First-principles data

| Formula | Functional | Remark | Jump rate per path parallel to the step at its foot, 25 °C [s⁻¹] | Jump rate per path parallel to the step at its foot, 100 °C [s⁻¹] | Jump rate per path parallel to the step at its foot, 250 °C [s⁻¹] | Jump rate per path parallel to the step at its foot, 400 °C [s⁻¹] |
|---|---|---|---|---|---|---|
| single Rh adatom at a B-type step on Rh(111) | transition-state theory on PBEsol | the same calculation in r2SCAN+rVV10 missed its lab check on barriers | 17 | 2700 | 890000 | 2.2e+07 |
| single Cu adatom at an A-type step on Cu(111) with Ru in every other edge site | transition-state theory on RPBE with PBEsol's prefactor | the same calculation in r2SCAN+rVV10 missed its lab check on barriers; the added element's arrangement is assumed | 1e+06 | 2.2e+07 | 7.1e+08 | 4.9e+09 |